First-principles data

HSE06 predicts that the (Y_Zr + La_Hf) complex in HfZrO4 (space group Pc) (polar orthorhombic phase, Hf and Zr in alternate (001) planes, charge -1, spin 1/2, about C1 symmetry, nucleus: Y with 7 O at 2.16 to 2.37 Å, part of the defect, 6.97 Å from the atom with the most spin) (remark: this charge is never the stable one; the defect's images may have set the spin's place; the isotropic part lacks core polarization) has an isotropic HFCC of ⁸⁹Y of 0.09 MHz and an A_dip(⁸⁹Y) (A∥ = A_iso + 2A_dip) of -0.02 MHz. r2SCAN predicts that Ru (space group Fm-3m) (biaxial tension, εxx = εyy, σzz = 0, z ⊥ (100)) (remark: run without spin, though a magnetic state lies lower at the highest stress; past the first instability in r2SCAN) has an in-plane normal stress component parallel to [010] at the stress maximum (positive if tensile) of 35.0 GPa, an in-plane normal stress component orthogonal to [010] at the stress maximum (positive if tensile) of 35.0 GPa, a smallest ruthenium–ruthenium separation at maximum stress between atoms that were neighbours at zero strain of 2.71 Å and a length of the longest original Ru–Ru bond at the stress maximum of 2.98 Å. r2SCAN gives the 13 O atoms (those within 4 Å of the defect) at an O vacancy holding one H (charge -1; as H on metal; the missing O was bonded to 3 In; nearest metals In at 1.8 Å, In at 2.1 Å, In at 2.4 Å, In at 3.4 Å and In at 3.6 Å) in amorphous In-Zn oxide (In:Zn = 5:1) (remark: not checked against measurements; a learned potential made the glass; it may ionize in a larger cell; metals trap two of the electrons, and in HSE06 such forms are almost never as stable as charge +1; without the cell's charged background, about 0.2 eV higher per unit of positive charge) a mean initial-state ΔEB(O 1s) relative to the same atoms with no defect of -0.04 eV. r2SCAN gives the Si_Cu substitutional defect at the Σ5(310)[001] STGB in fcc Cu (0 K tensile test normal to the GB at fixed cross section, one Si solute per 0.20 nm² of GB, bicrystal model with 40 sites, 3.6 Å smallest width and 12 Å GB spacing, elongation relative to the clean bicrystal, tension positive) a normal stress under 0% tensile strain of 0.1 GPa, a normal stress under 3% tensile strain of 5.6 GPa, a normal stress under 6% tensile strain of 10.2 GPa, a normal stress under 9% tensile strain of 13.7 GPa, a normal stress under 12% tensile strain of 15.0 GPa and a normal stress under 12.75% tensile strain of 14.4 GPa. HSE06 on r2SCAN geometries predicts that BAs (F-43m) with a substitutional silicon concentration of 2.3×10²¹ cm⁻³ (6.25% of the arsenic sublattice) (periodic charge-neutral doping, pristine r2SCAN lattice constants, SOC not included) (remark: not checked against measurements; the Fermi level is uncertain) has an εv − εF of 0.574 eV and a distance of the Fermi level below the bottom of the conduction band of 2.244 eV. RPBE on rescaled rev-vdW-DF2 geometries predicts that substitutional Rh at the Mo site 1.5 Å below the Si-terminated Mo3Si(110) surface (remark: the same calculation in rev-vdW-DF2 missed its lab check on pure metals) has a substitution energy of Rh for Mo relative to bulk Rh and bulk Mo of 0.36 eV and a segregation energy ΔE_seg referenced to a like site 4.1 Å beneath the surface (negative values favour this site) of -0.19 eV. r2SCAN on r2SCAN+rVV10 geometries gives the reaction Si-N + HBr → Si-Br + H-N of one molecule with one Si-N bond in silicon-rich a-SiN:H ([H] = 13 at.%, cell composition Si52N56H16) (lowest obtained in a survey of bonds of the same type) (remark: the same calculation in r2SCAN+rVV10 missed its lab check on reaction energies; the glass is a bond-switching model; the attacked bond doesn't fully break) a product-state energy with the free molecule plus empty glass as the zero of energy (negative = more stable) of -0.32 eV. PBEsol on HSE06 geometries gives the (H_i + Ca_Zr) complex in monoclinic ZrO2 (space group P2_1/c) (charge 0, spin 1/2, about C1 symmetry, nucleus: Zr with 7 O at 2.07 to 2.23 Å, 3.56 Å from the atom with the most spin, mean of 2 alike) (remark: this charge is never the stable one; the isotropic part is numerically unsure by about 3 MHz; the isotropic part lacks core polarization) an isotropic ⁹¹Zr HFCC of 4.34 MHz. PBEsol on r2SCAN geometries predicts that Mn diffusion by exchange with a vacancy in NbC (space group Fm-3m) (occupying the Nb lattice site, associated with a missing Nb atom) (remark: the same calculation in r2SCAN missed its lab check; the ideal crystal is unstable in this method) has a Q at fixed vacancy concentration of 4.34 eV. PBEsol predicts that the band of the O-H stretch of weakly hydrogen-bonded OH bonded to B (one mode per cell) at the reacting site before the step B-O-H* + HfCl4 → B-O-HfCl3* + HCl (earlier: BCl3 binds at O-H and loses Cl as HCl, then H2O replaces the grafted group's Cl with OH, releasing HCl (twice)) on α-cristobalite SiO2(101) surface with 4.9 single silanol groups per nm² (1.6 nm² surface cell) (remark: not checked against measurements) has an infrared intensity I⊥ (per cell, field perpendicular to the surface plane) of 38 km/mol. r2SCAN predicts that antipolar orthorhombic Pbca ZrO2 with 3.12% uncompensated O vacancies on the O sites (coherent with the polar phase's (111) plane at -2% biaxial strain, in its own energetically preferred orientation, Zr32O62 simulation cell) (remark: not checked against measurements) has an energy referenced to the polar Pca21 film of -20.9 meV per formula unit. harmonic transition-state theory on RPBE//rev-vdW-DF2 gives the reaction SiH2I2* → SiH2I* + I* on Si-terminated C54-TiSi2(111) precovered with 3.9 (Cp) per nm² (supercell area of 1.82 nm²) (remark: the layer has a lower arrangement that the search missed; the barrier may be far too high, as the top wasn't joined to the reactant; any barrier to entering the layer is left out; no saddle, as the path falls straight to the products) a log10 of the probability of reaction per impinging gas molecule at 300 °C, provided the layer does not block it of -24.9.